We ran r2SCAN+rVV10 on the (13-3) monoclinic Cu$_{2}$SiS$_{3}$ surface (Cc) (remark: may be polar) and found that its surface energy is 0.7 J/m². We ran r2SCAN+rVV10 on the (101) K$_{2}$PbSnCl$_{6}$ surface (P2$_{1}$/c) (remark: perhaps lowered by a distortion) and found that its surface energy is 0.2 J/m². When the (103) Bi$_{3}$GeVMoO$_{12}$ surface (Fdd2) is calculated with DFT (r2SCAN), the surface energy is 0.4 J/m². We ran DFT (r2SCAN) on the (010) Cd$_{27}$Be$_{6}$Ga$_{2}$S$_{35}$ surface (P1) and found that its surface energy is 0.6 J/m². We ran DFT (r2SCAN) on the (010) ScHf$_{5}$Pd$_{16}$Si$_{7}$ surface (Pmm2) and found that its surface energy is 1.8 J/m². We ran r2SCAN+rVV10 on the (101) surface of Ag2HgSnS4 (I-4) and found that its surface energy is 0.4 J/m². We ran DFT (r2SCAN) on the (110) YHfN$_{2}$ surface (P4/mmm) and found that its surface energy is 1.2 J/m². We ran DFT (r2SCAN) on the (001) Ba$_{2}$PtO$_{3}$ surface (Immm) and found that its surface energy is 0.5 J/m². When the (100) Sm$_{4}$Re$_{3}$Al$_{5}$ surface (C222$_{1}$) is calculated with DFT-PBEsol, the surface energy is 1.5 J/m². We ran DFT (r2SCAN) on the (100) Al$_{3}$BC surface (Pnma) (remark: may be polar) and found that its surface energy is 1.9 J/m². When the (12-32) Y$_{2}$Zn$_{16}$Al surface (R3m) is calculated with DFT (r2SCAN), the surface energy is 1.3 J/m². When the (100) SrPd$_{3}$Ti$_{4}$O$_{12}$ surface (Im-3) is calculated with DFT (r2SCAN), the surface energy is 2.1 J/m². When the (110) Sc$_{4}$Ru$_{3}$Ga surface (Im-3m) is calculated with DFT (r2SCAN), the surface energy is 1.8 J/m². When the (0001) surface of Ta2Co3Ga (P63/mmc) is calculated with DFT (r2SCAN), the surface energy is 2.5 J/m². We ran DFT (r2SCAN) on a (120) slab of boric oxide (B$_{2}$O$_{3}$) (Pbcn) and found that its surface energy is 0.6 J/m². When B2O3 (phase not stated) is measured, the mean surface energy is 0.096 J/m² (solid). We ran DFT (r2SCAN) on the (111) Al$_{2}$SF$_{4}$ surface (P4$_{2}$/n) and found that its surface energy is 0.6 J/m².